Computed values

DD-PBE0 on HSE06 geometries predicts that a Sb-on-Ga substitution (Sb$_{Ga}$) in InGaZnO$_4$ in No. 10 (Ga and Zn ordered in rows, charge +1, spin 1/2, about Cs symmetry, nucleus: Ga with 4 O at 1.87 to 1.91 Å, 3.28 Å from the atom with the most spin) (remark: this charge is never the stable one) has a C$_Q$(⁶⁹Ga) of -11.5 MHz and a net spin within the atom's Voronoi cell of 0.004 electrons.
r2SCAN+rVV10 predicts that the reaction PhSH → S* + C6H5* + H* (in which further bonds part too; PhSH = benzenethiol) on bare Ru(0001) slab (1.01 nm² supercell) (remark: not checked against measurements; other bonds change too) has a reaction energy to the adsorbed products, relative to the separated reactants of -5.66 eV.
LC-ωPBE-D3(BJ)/SMD//B3LYP-D4 predicts that the aqueous cleavage of the Si-O bond of Si(OH)3-OAl(OH)3⁻ (a cluster model of a silicate of Al) by HF2⁻ (with 3 extra explicit water molecules and 1 M etchant, via an associative route) (remark: this method missed its lab check; the change with temperature is unreliable; continuum solvation is poor at so high a charge; the metal has fewer neighbors than in many solids, so may react far more easily than its film; the metal may hold too few waters; forms with a further bridge, which can be much lower, were left out) has a log₁₀(k$_{TST}$/s⁻¹) per bond (80 °C, [etchant] = 1 M) of 1.9.
r2SCAN-D4//ωB97X-D3(BJ) gives the formation of the Pt(OH)⁺/O⁻ ion pair in electron collisions with free PtO(OH) molecules (remark: not checked against measurements) a thermochemical threshold E$_{th}$(0 K) of 12.66 eV.